crystal & symmetry & case & method & remark & result \\
\hline
D03 LaMg₃ & - & (110) face & RPBE & - & E_ads(H) from RPBE -0.41 eV \\
orthorhombic Mn₂Co₃Al & Cmmm & (010) face & RPBE & - & E_ads(H) from RPBE -0.68 eV \\
tetragonal LaInO & P4/nmm & (102) face & RPBE & - & E_ads(H) from RPBE -0.21 eV \\
orthorhombic Ag₃Au₄ & Immm & (017) face & RPBE & - & E_ads(H) from RPBE 0.19 eV; adsorption energy of OOH calculated with the RPBE functional 4.329 eV; RPBE adsorption energy difference ΔE_H − ΔE_OOH -4.14 eV \\
CsCl-type RhIn & Pm3̄m & (110) face, slab: large & RPBE & - & E_ads(H) from RPBE -0.24 eV; E_ads(S) from RPBE -0.851 eV; RPBE adsorption energy difference E_ads(H) − E_ads(S) 0.61 eV \\
L10 FeNi & P4/mmm & (101) surface & RPBE & - & E_ads(H) from RPBE -0.481 eV \\
B19 MoRh & Pmma & (100) face, slab: large & RPBE & - & E_ads(H) from RPBE -0.69 eV \\
B2 ScCo & - & (110) face & RPBE & - & E_ads(H) from RPBE -0.88 eV; adsorption energy of OH calculated with the RPBE functional -1.77 eV; RPBE adsorption energy difference ΔE_H − ΔE_OH 0.89 eV \\
rhombohedral TiVO₃ & R3c & (112̄0) face & RPBE & - & E_ads(H) from RPBE -0.41 eV \\
Ta2Ni3Ru3 & Pmmm & (112) surface & RPBE & - & E_ads(H) from RPBE -0.76 eV \\
orthorhombic GdRu₂B₂ & Fddd & (110) face, slab: large & RPBE & - & E_ads(H) from RPBE -0.98 eV; adsorption energy of CO calculated with the RPBE functional -2.344 eV; RPBE adsorption energy difference ΔE_H − ΔE_CO 1.36 eV \\
YP5 & P21/m & (10-1) surface & RPBE & - & E_ads(H) from RPBE 0.22 eV \\
tetragonal TaMo₈ & I4/mmm & (631) face, slab: large & RPBE & - & E_ads(H) from RPBE -0.82 eV \\
monoclinic Ta₂NiP & P2₁/m & - & RPBE & −0.93 eV and −0.82 eV on other faces & E_ads(H) from RPBE -0.64 eV \\
tetragonal Al₂GeSe & I4̄2d & (110) face & RPBE & - & E_ads(H) from RPBE 0.09 eV \\
rhombohedral PbSnTeSe & R3m & (112̄0) face & RPBE & relaxed again to a volume 14% larger than its try's & E_ads(H) from RPBE 1.05 eV \\
tetragonal AcAu₃Ge & I4mm & (112) face & RPBE & - & E_ads(H) from RPBE 0.04 eV; adsorption energy of OH calculated with the RPBE functional -0.85 eV; RPBE adsorption energy difference ΔE_H − ΔE_OH 0.89 eV \\
tetragonal Hf₃Ge₂ & P4/mbm & (001) face, slab: large & RPBE & - & E_ads(H) from RPBE -0.926 eV \\
orthorhombic Ca₃Ni₂Ga₃ & Cmcm & (010) face & RPBE & - & E_ads(H) from RPBE -0.35 eV; adsorption energy of CO calculated with the RPBE functional -1.278 eV; RPBE adsorption energy difference ΔE_H − ΔE_CO 0.93 eV \\
orthorhombic BaPt₂Al & Pmmn & (001) face & RPBE & - & E_ads(H) from RPBE -0.11 eV; adsorption energy of CO calculated with the RPBE functional -0.94 eV; RPBE adsorption energy difference ΔE_H − ΔE_CO 0.83 eV \\
orthorhombic Bi₃FeO₆ & Cmc2₁ & (110) face & RPBE & relaxed again to a volume 9% larger than its try's & E_ads(H) from RPBE -0.18 eV \\
tetragonal Sc₄GeS₃ & I4/mmm & (100) face & RPBE & - & E_ads(H) from RPBE 0.47 eV; E_ads(O) from RPBE -0.52 eV; RPBE adsorption energy difference E_ads(H) − E_ads(O) 0.99 eV \\
cubic Ti₄TaIr₃ & Im3̄m & (110) face, slab: large & RPBE & - & E_ads(H) from RPBE -0.978 eV \\
Hf5ZrN3 & C2/m & (001) surface & RPBE & - & E_ads(H) from RPBE -1.14 eV \\